Computed values

In experiments on GaSb (F-43m), the transverse speed of sound is 2.52 km/s and the Debye temperature is 266 K. PET-OMAD-S (machine-learned potential) gives wurtzite gallium antimonide (space group P63mc, hexagonal) a transverse wave speed cT in a polycrystalline solid of 2.175 km/s and a θD from the mean sound velocity of 235.8 K. SevenNet-l3i5 (machine-learned potential) gives YCuSnSeS2 (space group Cc) a transverse wave speed cT in a polycrystalline solid of 1.901 km/s and a θD from the mean sound velocity of 222.8 K.